Calculated properties

SbSeCl (R-3m), freestanding sheet, 2-layer-thick film by r2SCAN+D4 -> electron effective mass 0.19 mₑ
Al3Pd3PtGe (R3), neutral O in an interstitial position (O_i), 32 atoms/cell by PBEsol -> DOS near E_F (about ±0.4 eV) 0.193 states/eV per atom
Cs4N6BrCl (Cmmm) by PBEsol (remark: doubtful) -> reciprocal of the direction-averaged inverse hole effective mass 2.869 mₑ
Zn4AuPtLa2 (Amm2) by r2SCAN -> unit-cell edge length a 7.072 Å, b-axis length 4.536 Å, c-axis lattice parameter 10.06 Å